Calculated properties

formula & symmetry & case & functional & remark & substitution energy E$_{sub}$ [eV] \\
\hline
CrB-type ScSi & - & Ti substitutional on Sc, 1/14 substitution & HSE06 & doubtful: it includes the strain energy of another functional's geometry & 0.50 \\
monoclinic Rb$_2$ThSnS$_4$ & P2/m & Na substitutional on Rb (site 2 of 2), 1/8 substitution & r2SCAN+rVV10 & - & 0.74 \\
monoclinic KGeH$_3$ & Pm & Sn substitutional on Ge, 1/6 substitution & PET-OMat-S (machine-learned potential) & - & 0.39 \\
tetragonal Ga$_2$Se$_3$ & I4$_1$md & Cl substitutional on Se (3-fold site), 1/24 substitution & PBEsol+D3 & doubtful: it includes the strain energy of another functional's geometry & 0.63 \\
Sc3IrGa3 & C2/m & Al substituting for Ga (next to 1 Ga and 3 Ir), 1 in 18 & PBEsol & - & -0.05 \\
trigonal In$_4$Ga$_4$P$_3$As$_5$ & P3m1 & Si substitutional on Ga (site 3 of 4), 1/12 substitution & WC & doubtful: it includes the strain energy of another functional's geometry & 1.15 \\
orthorhombic Fe$_{11}$Co$_2$Pt$_2$Ni & Pmm2 & W substitutional on Fe (site 5 of 7), 1/22 substitution & r2SCAN+rVV10 & doubtful: it includes the strain energy of another functional's geometry & 1.36 \\
orthorhombic GeSe & - & Mn substitutional on Ge, 1/16 substitution & r2SCAN+rVV10 & - & -0.70 \\
rhombohedral Sc$_2$BiSe & R-3m & In substitutional on Sc, 1/14 substitution & PBEsol & - & 2.53 \\
cubic TaCo$_2$ & Fd-3m & Re substitutional on Ta, 1/8 substitution & PET-OMat-S (machine-learned potential) & - & 0.52 \\
orthorhombic MgZnSe$_2$ & Pmc2$_1$ & As substitutional on Se (site 2 of 2), 1/16 substitution & r2SCAN+D3(BJ) & - & 2.65 \\
akimotoite (MgSiO3) & R-3 & In substituting for Si, 1 in 8 & rVV10 & doubtful: it includes the strain energy of another functional's geometry & 6.25 \\